Computed values

Compound  Symmetry  Case  Method  Remark  Result
Mg2Cd4S3Se3  No. 10  Te(Se) (next to 2 Cd and 4 Mg), 1 out of 6  HSE  doubtful: it includes the strain energy of another functional's geometry  energy of substitution 1.1 eV
InAlPSb  No. 25  -  OFR2  -  computed largest Eg near the Fermi energy 0.415 eV; computed HOMO-LUMO energy gap ΔEHL 0.415 eV
Zr3Ni4Si4  No. 71  -  MACE-MPA-0 (machine-learned potential)  -  volume 14 Å³ per atom
Ta3WRu2  No. 123  (101) facet, 12.0 Å thick film  r²SCAN+SOC  -  electron work function 4.3 eV
Mg3ZnO4  No. 65  -  GGA-PBEsol  -  G_Hill 107.0 GPa; isotropic Young's modulus in the Voigt–Reuss–Hill (VRH) scheme 264.5 GPa; Poisson's ratio (Voigt–Reuss–Hill average) 0.236; longitudinal sound speed in the polycrystalline material 8.343 km s⁻¹; aggregate shear-wave velocity VS 4.903 km s⁻¹; Debye temperature (elastic) 765.6 K
MgZn3O4  -  (100) film, about 11 Å thick, with Cd for the outermost Zn  r²SCAN  -  computed smallest valence-to-conduction band gap at the same k-point 1.473 eV
CsNa2SbSe4  No. 121  neutral Vac(Cs), supercell size: 32 atoms  GGA-PBEsol  doubtful: the moment doesn't fit the electron count, so bands are partly filled on this k-mesh  net spin magnetisation per cell 0.520 μ_B; maximum site-projected spin moment 0.046 μ_B
Bi2Se3  No. 11  (100) facet, 14.4 Å thick film  HSE  -  VBM depth below vacuum 6.0 eV